Calculated properties

[r²SCAN] Ga dangling bond with three N back-bonds and added OH near the Si3N4 interface on the polar faces of Al0.25Ga0.75N, 0.6 Å into the Al0.25Ga0.75N from interface 1, the metal face, (0001), of Al0.25Ga0.75N against Si3N4 (remark: one site in one model; the defect moves or rebonds away from this site; the site was built around H, so may be tight; a lower structure may be missing; the passivant also bonds to other atoms; its depth differs with its charge; not checked against measurements): binding energy (positive if bound) relative to a free OH radical (Fermi level at the CBM of Al0.25Ga0.75N) = 4.44 eV
[DLPNO-CCSD(T)/CBS//B3LYP-D4 plus ωB97M-V/SMD solvation] the aqueous reaction H2O + Hf(OH)3(NH2) → NH3 + Hf(OH)4, undissociated molecules at 1 mol/L in pure water, no explicit solvent (remark: checked against only a few measurements): Gibbs energy of reaction at 25 °C = -71.5 kJ/mol
[HSE] cation-codoped polar orthorhombic Hf0.5Zr0.5O2 containing Ca (3.12% of cation sites) and Ta (6.25% of cation sites), stress-free, one quasi-random Zr15Hf14Ta2CaO64 cell (remark: not checked against measurements): Hill bulk modulus = 208 GPa, Hill shear modulus = 111 GPa
[HSE06 on r²SCAN geometries] amorphous mixed oxide of indium, gallium and zinc in the atomic proportions 5:1:6, O atom (neighbours Zn at 1.90 Å (which has 4 O), Zn at 2.01 Å (5 O), In at 2.06 Å (5 O); 3.16 Å from the defect) at an O vacancy holding one H (charge -1; as H on metal; the missing O was bonded to 3 In and 1 Zn; nearest metals Zn at 1.7 Å, In at 1.9 Å, In at 2.7 Å, Zn at 3.1 Å and In at 3.2 Å) (remark: such values missed their lab check; a learned potential made the glass; metals trap two of the electrons, and in HSE06 such forms are almost never as stable as charge +1): quadrupole coupling C_Q of ¹⁷O = -3.07 MHz, field-gradient asymmetry η = 0.72